Formula	Case	Method	Remark	F 1s BE shift, initial-state part (reference: F bonded to Ti in gas-phase TiF₄) [eV]
clean α-Al₂O₃(0001) slab	F atom (bonded to Ti) of intact adsorbed TiF4, adsorbed at an areal density of 0.73/nm²	r2SCAN ΔSCF on r2SCAN+rVV10 geometries	not checked against measurements; partly dissociated, with a bond stretched by over 18%	-1.57